compound  space group  theory  result
Ag$_3$Pt$_2$Sc$_4$  No. 164  r2SCAN  Bader partial charge averaged over Sc sites 1.59 e; Bader partial charge averaged over Pt sites -2.02 e; Bader partial charge averaged over Ag sites -0.77 e
Pt$_5$W  No. 189  r2SCAN  Bader partial charge averaged over W sites 1.44 e; Bader partial charge averaged over Pt sites -0.29 e
SnUNa$_2$Te$_4$  No. 10  r2SCAN+rVV10  Bader partial charge averaged over Na sites 0.85 e; Bader partial charge averaged over U sites 1.78 e; Bader partial charge averaged over Sn sites 0.77 e; Bader partial charge averaged over Te sites -1.06 e
Mg8Pt2Ga  C2/m  r2SCAN  Bader partial charge averaged over Mg sites 1.47 e; Bader partial charge averaged over Pt sites -4.29 e; Bader partial charge averaged over Ga sites -3.18 e
ScK$_2$CsF$_6$  No. 14  r2SCAN  Bader partial charge averaged over Cs sites 0.92 e; Bader partial charge averaged over K sites 0.90 e; Bader partial charge averaged over Sc sites 2.23 e; Bader partial charge averaged over F sites -0.83 e
Ru$_3$VTa$_2$  No. 65  r2SCAN  Bader partial charge averaged over Ta sites 1.14 e; Bader partial charge averaged over V sites 1.16 e; Bader partial charge averaged over Ru sites -1.15 e
AlZn$_6$CuSr$_2$  No. 166  r2SCAN  Bader partial charge averaged over Sr sites 1.36 e; Bader partial charge averaged over Cu sites -0.53 e; Bader partial charge averaged over Zn sites -0.44 e; Bader partial charge averaged over Al sites 0.47 e
Nb2AuIn  I4/mmm  r2SCAN  Bader partial charge averaged over Nb sites 0.69 e; Bader partial charge averaged over Au sites -1.38 e; Bader partial charge averaged over In sites 0.01 e
NbRbB$_2$O$_6$  No. 31  r2SCAN  Bader partial charge averaged over Rb sites 0.91 e; Bader partial charge averaged over Nb sites 2.93 e; Bader partial charge averaged over B sites 2.42 e; Bader partial charge averaged over O sites -1.45 e
cubic TiEuO$_3$  -  r2SCAN  Bader partial charge averaged over Eu sites 1.73 e; Bader partial charge averaged over Ti sites 2.28 e; Bader partial charge averaged over O sites -1.34 e
Zn$_4$AsPI$_2$  No. 82  r2SCAN+rVV10  Bader partial charge averaged over Zn sites 0.65 e; Bader partial charge averaged over As sites -0.77 e; Bader partial charge averaged over P sites -0.86 e; Bader partial charge averaged over I sites -0.48 e
Ag$_5$Pt$_5$Sr$_2$  No. 47  r2SCAN  Bader partial charge averaged over Sr sites 1.49 e; Bader partial charge averaged over Pt sites -0.57 e; Bader partial charge averaged over Ag sites -0.03 e
AgNaO  No. 139  r2SCAN  Bader partial charge averaged over Na sites 0.86 e; Bader partial charge averaged over Ag sites 0.34 e; Bader partial charge averaged over O sites -1.20 e
CrSc$_3$Mg$_2$S$_8$  No. 166  r2SCAN  Bader partial charge averaged over Mg sites 1.68 e; Bader partial charge averaged over Sc sites 1.90 e; Bader partial charge averaged over Cr sites 1.46 e; Bader partial charge averaged over S sites -1.31 e
NiRh2Ir9  P4/mmm  r2SCAN  Bader partial charge averaged over Ni sites 0.42 e; Bader partial charge averaged over Rh sites 0.17 e; Bader partial charge averaged over Ir sites -0.09 e
ZrF$_4$·3H$_2$O  No. 2  r2SCAN+rVV10  Bader partial charge averaged over Zr sites 2.87 e; Bader partial charge averaged over O sites -1.27 e; Bader partial charge averaged over H sites 0.66 e; Bader partial charge averaged over F sites -0.76 e
VMg$_2$Cl$_6$  No. 12  r2SCAN+U+rVV10  Bader partial charge averaged over Mg sites 1.74 e; Bader partial charge averaged over V sites 1.44 e; Bader partial charge averaged over Cl sites -0.82 e
PuOF  P4/nmm  r2SCAN+U  Bader partial charge averaged over Pu sites 2.18 e; Bader partial charge averaged over O sites -1.35 e; Bader partial charge averaged over F sites -0.83 e
GaIr$_2$SrSi  No. 129  r2SCAN  Bader partial charge averaged over Sr sites 1.39 e; Bader partial charge averaged over Ir sites -1.45 e; Bader partial charge averaged over Ga sites 0.47 e; Bader partial charge averaged over Si sites 1.04 e
Au$_2$Cu$_2$Si  No. 42  r2SCAN  Bader partial charge averaged over Cu sites 0.20 e; Bader partial charge averaged over Au sites -0.48 e; Bader partial charge averaged over Si sites 0.56 e
Bi$_{10}$Sr$_{11}$  No. 139  r2SCAN+rVV10  Bader partial charge averaged over Sr sites 1.36 e; Bader partial charge averaged over Bi sites -1.50 e
AgSrTe$_2$  No. 139  r2SCAN+rVV10  Bader partial charge averaged over Ag sites 0.07 e; Bader partial charge averaged over Sr sites 1.46 e; Bader partial charge averaged over Te sites -0.77 e
Sn$_8$Au$_5$Pd  No. 82  r2SCAN  Bader partial charge averaged over Pd sites -0.64 e; Bader partial charge averaged over Au sites -0.80 e; Bader partial charge averaged over Sn sites 0.58 e
Au$_{12}$Pd$_3$Mn  No. 123  r2SCAN  Bader partial charge averaged over Mn sites 1.11 e; Bader partial charge averaged over Pd sites 0.07 e; Bader partial charge averaged over Au sites -0.11 e
Pt$_7$Rh$_4$Mo  No. 2  r2SCAN  Bader partial charge averaged over Mo sites 1.27 e; Bader partial charge averaged over Rh sites 0.15 e; Bader partial charge averaged over Pt sites -0.27 e
W$_7$V$_5$  No. 12  r2SCAN  Bader partial charge averaged over V sites 0.64 e; Bader partial charge averaged over W sites -0.46 e
FeLaC  No. 69  r2SCAN+rVV10  Bader partial charge averaged over La sites 0.95 e; Bader partial charge averaged over Fe sites 0.52 e; Bader partial charge averaged over C sites -1.47 e
SnHf$_2$F$_{11}$  No. 72  r2SCAN  Bader partial charge averaged over Hf sites 2.95 e; Bader partial charge averaged over Sn sites 2.35 e; Bader partial charge averaged over F sites -0.75 e
SnRbSb  No. 160  r2SCAN+rVV10  Bader partial charge averaged over Rb sites 0.73 e; Bader partial charge averaged over Sn sites -0.04 e; Bader partial charge averaged over Sb sites -0.69 e
Al$_5$Cr$_2$Hf  No. 139  r2SCAN  Bader partial charge averaged over Hf sites 0.72 e; Bader partial charge averaged over Cr sites -0.23 e; Bader partial charge averaged over Al sites -0.05 e
Cu$_3$Si  No. 225  r2SCAN  Bader partial charge averaged over Cu sites 0.00 e; Bader partial charge averaged over Si sites 0.01 e
Ba2TeS  R3m  r2SCAN+rVV10  Bader partial charge averaged over Ba sites 1.42 e; Bader partial charge averaged over Te sites -1.37 e; Bader partial charge averaged over S sites -1.47 e